Simulation summary

a learned potential, harmonic, on a structure that the potential relaxed and DFT didn't gives CsTe4 [P21/c] a minimum optical mode frequency at Γ from a machine-learning force field (MLFF, imaginary modes negative) of 19 1/cm, a maximum phonon frequency at Γ from a machine-learned interatomic potential (no NAC) of 192 1/cm, a MLIP-predicted frequency of the softest cell-doubling mode (negative for an unstable mode) of 8 1/cm, a largest imaginary phonon frequency from a machine-learning potential (given as negative, 0 if none) of 0 1/cm, a highest phonon wavenumber calculated with a machine-learning force field of 192 1/cm and a first moment of the normalised phonon DOS from a machine-learned potential of 80 1/cm. PET-OMAD, harmonic (on a structure that the potential relaxed and DFT didn't) gives Ba$_{2}$AuAs [Fm$\bar{3}$m] (element: Ba) a minimum optical mode frequency at Γ from a machine-learning force field (MLFF, imaginary modes negative) of 54 1/cm, a maximum phonon frequency at Γ from a machine-learned interatomic potential (no NAC) of 104 1/cm, a MLIP-predicted frequency of the softest cell-doubling mode (negative for an unstable mode) of 35 1/cm, a largest imaginary phonon frequency from a machine-learning potential (given as negative, 0 if none) of 0 1/cm, a highest phonon wavenumber calculated with a machine-learning force field of 136 1/cm and a first moment of the normalised phonon DOS from a machine-learned potential of 72 1/cm. PET-MAD, harmonic (on a structure that the potential relaxed and DFT didn't) predicts that SrCu$_{2}$Si$_{2}$P$_{2}$ [Immm] (element: Sr) has a minimum optical mode frequency at Γ from a machine-learning force field (MLFF, imaginary modes negative) of 36 1/cm, a maximum phonon frequency at Γ from a machine-learned interatomic potential (no NAC) of 471 1/cm, a MLIP-predicted frequency of the softest cell-doubling mode (negative for an unstable mode) of -30 1/cm, a largest imaginary phonon frequency from a machine-learning potential (given as negative, 0 if none) of -38 1/cm and a highest phonon wavenumber calculated with a machine-learning force field of 471 1/cm. a learned potential, harmonic, on a structure that the potential relaxed and DFT didn't gives RbSrAs [F$\bar{4}$3m] (element: Sr) a minimum optical mode frequency at Γ from a machine-learning force field (MLFF, imaginary modes negative) of 104 1/cm, a maximum phonon frequency at Γ from a machine-learned interatomic potential (no NAC) of 132 1/cm, a MLIP-predicted frequency of the softest cell-doubling mode (negative for an unstable mode) of 53 1/cm, a largest imaginary phonon frequency from a machine-learning potential (given as negative, 0 if none) of 0 1/cm, a highest phonon wavenumber calculated with a machine-learning force field of 160 1/cm and a first moment of the normalised phonon DOS from a machine-learned potential of 98 1/cm.